[rev-vdW-DF2] CH3CC adsorbed on the Ru(0001) surface precovered with 2.0 × 10^14 CN/cm², supercell area of 1.02 nm²: shortest bond from adsorbate C to surface Ru = 1.97 Å, longest C-C bond length within the adsorbate = 1.50 Å, C-H bond length within the adsorbate = 1.10 Å